Calculated properties

Compound; Space group; Method; Minimum optical phonon frequency ω_min at the Γ point (imaginary modes negative) [cm^-1]
Ta2Cr; I4/mmm; MACE-MPA-0 (machine-learned potential); 127.9